According to r2SCAN+rVV10, glassy In11Ge44Te18Se27 (remark: a learned potential made the glass; this method failed its lab check; its conductivities tend to be low) has an Allen-Feldman thermal conductivity at 600 K of 0.197 W/mK.
At the r2SCAN+rVV10 level, amorphous Al56Lu33Ti11 oxide (remark: a learned potential made the glass; this method failed its lab check; its conductivities tend to be low) shows an Allen-Feldman thermal conductivity at 600 K of 1.08 W/mK.